Calculated properties

With DFT-r2SCAN, we obtain for a tetragonal LiSr₂AlBi₂H₂(102) slab (P4̄m2, No. 115) (remark: may be polar) a surface energy per unit area of 0.5 J/m^2.

Calculations on a tetragonal tantalum copper silicide TaCuSi(111) slab (P4/nmm, No. 129) with DFT-r2SCAN yield a surface energy per unit area of 1.9 J/m^2.